Task: estimate the r2SCAN result for InGa₂BP₄ (Pm, #6).
Answer: P-site bond distance averaged over the first neighbor shell 2.276 angstrom

Task: estimate the r2SCAN result for La₂C₂P₄ClF (Pm, #6).
Answer: P-site bond distance averaged over the first neighbor shell 1.637 angstrom